Calculations on gaseous InF2(OH) with PBE0-D3(BJ) yield a dipole moment of 2.15 D, a HOMO energy of -9.70 eV, a calculated HOMO-LUMO gap of 6.80 eV, a zero-point energy of 43.6 kJ/mol, a standard entropy at 298 K of 330 J/(mol K) and a harmonic wavenumber of the strongest infrared band of 643 cm-1. With transition-state theory on optB88-vdW//r2SCAN+rVV10, we obtain for the reaction [C6H13S]* + Ru(EtCp)2 → EtCp* + [C6H13S]Ru(EtCp) (Ru(EtCp)2 = bis(ethylcyclopentadienyl)ruthenium) at a full inhibitor layer of hexanethiol (bound by HexSH → C6H13S* + ½ H2; 5.6 per nm²), less one molecule per cell, on bare TiN(100) (1.78 nm² cell, gas at 10 Pa) (remark: not checked against measurements; from a constrained structure, not a true saddle; with estimated vibrations) a log10 of the rate constant of the reaction from the adsorbed state in s⁻¹ (250 °C) of -43.2. With HSE06//r2SCAN+rVV10, we obtain for Si0.5Ge0.5(100), with OH on each dimer's Si and H on its Ge, on alternate sides of the row (in-plane supercell area: 1.23 nm2) (remark: one random arrangement of the alloy) a highest occupied level of the slab's upper half (relative to vacuum) of -4.96 eV and a lowest unoccupied level of the slab's upper half (relative to vacuum) of -3.23 eV. With ωB97M-V/SMD//B3LYP-D4, we obtain for the hydrolysis of the Si–H bond of the silicon cluster model Si(SiH₃)(OH)₂-H in water (extra explicit H2O: 3, medium: pure water, mechanism: associative) (remark: this method missed its lab check) a gas-phase electronic part of the Gibbs energy barrier at 25 °C of 39.2 kJ/mol, a continuum solvation part of the Gibbs energy barrier at 25 °C of 12.1 kJ/mol, a zero-point part of the Gibbs energy barrier at 25 °C of -0.8 kJ/mol, a thermal enthalpy part of the Gibbs energy barrier at 25 °C of -4.1 kJ/mol and an entropic (-TΔS) part of the Gibbs energy barrier at 25 °C of 50.4 kJ/mol.